Calculated properties

Calculations on Rb2GeTeO6 in R3 (gap: HSE06, wavelength: 589, thickness: 500) with PBE with spin-orbit coupling, by independent particles and with the shift to HSE06's gap yield an electronic permittivity by independent particles with spin-orbit coupling of 3.22.